DFT results

Task: estimate the r²SCAN result for HfTiCSb [P63mc].
Answer: DOS at the Fermi level (SOC included) 0.55 per eV per atom

Task: estimate the r²SCAN+rVV10 result for C2H9AsN4O4S [P-1].
Answer: electron effective mass for density of states calculations 8.1 m_e, effective density of states for electrons at T = 300 K 5.7e+20 cm^-3, energy separation to the next conduction band 0.17 eV, hole effective mass m_h* 7.5 m_e, hole DOS mass m_dh 6.9 m_e and valence-band effective DOS at 300 K 4.5e+20 cm^-3

Task: estimate the r²SCAN+SOC result for AuInTe2 [I-42m].
Answer: spin-splitting energy ΔE (VB) 20 meV, energy separation of the spin-split conduction bands 25 meV and spin-splitting strength α in the conduction band 0.54 eV Å

Q: What does r²SCAN give for HfNbIr2 [P4/mmm]?
A: The interband part of Im ε(ω) at a photon energy of 0.5 eV is 49, the interband part of Im ε(ω) at a photon energy of 0.75 eV is 24, the interband part of Im ε(ω) at a photon energy of 1 eV is 19, the interband part of Im ε(ω) at a photon energy of 1.25 eV is 17, the interband part of Im ε(ω) at a photon energy of 1.5 eV is 14 and the interband part of Im ε(ω) at a photon energy of 2 eV is 21.

Q: What does r²SCAN give for Ba2MgAl3Sn4 [P-4m2]?
A: The nearest-neighbour Al–Sn distance is 2.74 Å, the nearest-neighbour Mg–Sn distance is 2.91 Å and the nearest-neighbour Ba–Sn distance is 3.68 Å.

Task: estimate the r²SCAN+rVV10 result for C12H8N2O6S [Pmn21].
Answer: number of electrons in occupied 2p states per N atom 2.0, occupied N 2p band center relative to the valence band maximum -7.16 eV, number of electrons in occupied 3p states per S atom 1.8 and occupied S 3p band center relative to the valence band maximum -6.59 eV

Task: estimate the r²SCAN result for La6YAg2 [C2/m].
Answer: 11 component of the elastic stiffness tensor in Voigt notation 52.8 GPa, 12 component of the elastic stiffness tensor in Voigt notation 22.6 GPa, 13 component of the elastic stiffness tensor in Voigt notation 23.3 GPa, 22 component of the elastic stiffness tensor in Voigt notation 58.0 GPa, 23 component of the elastic stiffness tensor in Voigt notation 22.3 GPa and 33 component of the elastic stiffness tensor in Voigt notation 55.9 GPa

Q: What does r²SCAN give for Y2CoZn [P4/mmm]?
A: The mean imaginary part of the interband dielectric function from 800 to 2500 nm is 28.